Task: estimate the r²SCAN result for a (110) slab of RuCo4Ni3 (Pmm2, orthorhombic) (6.1 Å film).
Answer: theoretical band gap 0.0 eV

Q: What does HSE06 give for Hf3Zr4Sc5Co2Bi4 (Amm2, orthorhombic)?
A: The volume is 22 A^3/atom.

Q: What does PBEsol give for a (110) slab of MoRu2Ni2 (I4mm, tetragonal) (7.4 Å film)?
A: The γ_surf is 2.9 J m⁻².

Q: What does HSE06 give for a Ca-for-La substitution (17-fold site) in La3Ru2Zn9 (C2/m, monoclinic) (1 in 6)?
A: The substitution energy E_sub is 0.7 eV.

Task: estimate the r2SCAN+D3(BJ)-ATM+SOC result for a (11-20) slab of SrPdSb (P-6m2, hexagonal) (4.5 Å film).
Answer: DOS near EF (about ±0.2 eV) 0.943 states/eV per atom

Task: estimate the mBEEF result for Cd substituting for Ga in SrPtGa (P-6m2) (1 in 8).
Answer: DOS near EF (about ±0.4 eV) 0.556 states/eV per atom

Q: What does PET-OMAD-S (machine-learned potential) give for wurtzite-stannite Ag2ZnGeS4?
A: The lowest optical phonon frequency at Γ (imaginary shown as negative) is 34.82 cm-1.

Q: What does PBEsol give for a neutral Ni vacancy (site 3 of 3) in La2Ni4GaSi3 (P-4m2) (30-atom cell, from the pure elements)?
A: The E_f is 1.5 eV.

Task: estimate the LDA result for a neutral Cu interstitial defect in Cd2Zn5S6Te (R3m, rhombohedral) (42-atom cell, from the pure elements).
Answer: E_f 2.2 eV

Task: estimate the HSEsol+SOC result for a (110) slab of LaYRuCu (F-43m, cubic) (9.8 Å film) (remark: doubtful: it includes the strain energy of another functional's geometry).
Answer: γ_surf 1.1 J m⁻²

Q: What does PBEsol+DMFT give for a Sc-for-La substitution in low-temperature orthorhombic La2NiO4 (12.5% Sc)?
A: The long-time d-shell moment in the paramagnet (maximum over sites) is 1.840 μB and the max. instantaneous d moment is 1.891 μB.

Task: estimate the PBEsol result for a neutral Pd-on-Rh antisite in RhPdIn2 (P4/mmm) (32-atom cell).
Answer: DOS near EF (about ±0.4 eV) 0.451 states/eV per atom

Task: estimate the r²SCAN result for the neutral Pt vacancy (site 3 of 3) in La2Pt4AlGe3 (P-4m2, tetragonal) (30-atom cell).
Answer: average outward relaxation of the first-neighbor shell around the defect -0.067 Å and maximum change in position of a host atom 0.119 Å

Task: estimate the LDA result for Zr3CrO (Cmcm).
Answer: theoretical band gap 0.0 eV

Q: What does HSE06 give for Pd substituting for Mo in wolframite-type MgMoO4 (P2/c) (1 in 4)?
A: The substitution energy E_sub is 9.5 eV.

Q: What does TM give for the neutral Rh vacancy in Sr6RhPt (P-31c, trigonal) (32-atom cell)?
A: The DOS near EF (about ±0.4 eV) is 0.712 states/eV per atom.

Q: What does MACE-MPA-0 (machine-learned potential) give for a (010) slab of InAuNiSn (C2/m, monoclinic) (8.3 Å film)?
A: The γ_surf is 0.8 J m⁻².

Task: estimate the PET-MAD-S 1.6 (machine-learned potential) result for the (110) surface of Pd4SiP (I41/amd) (6.0 Å film).
Answer: γ_surf 1.1 J m⁻²

Q: What does r²SCAN give for a (110) slab of MoRh (P4/mmm, tetragonal) (7.7 Å film)?
A: The WF is 4.5 eV.

Q: What does r²SCAN give for the (101) surface of Sc5Zn4Al (P4/mmm) (13.0 Å film)?
A: The average distance from each atom to its closest neighbor is 2.838 Å, the slab thickness between the outermost nuclei is 12.28 Å and the smallest interatomic separation is 2.766 Å.

Task: estimate the AK13 result for Nb substituting for Ga in wurtzite GaP (P63mc) (1 in 18).
Answer: total spin moment per cell 1.996 μB and largest local magnetic moment (spin contribution) 1.494 μB

Task: estimate the PBEsol result for Cu substituting for Cd (site 2 of 3) in Cd3ZnSe2Te2 (Pm) (1 in 12).
Answer: substitution energy E_sub 1.4 eV

Q: What does HSE06 give for As substituting for Sb in BaSb2B2O7 (R32) (1 in 8)?
A: The theoretical width of the largest electronic gap close to EF is 3.760 eV and the theoretical energy separation between the highest filled and lowest empty states is 3.760 eV.

Q: What does PBEsol give for a Ge-for-Bi substitution in Mg3Rh3Bi (R-3m, rhombohedral) (1 in 4)?
A: The substitution energy E_sub is -1.1 eV.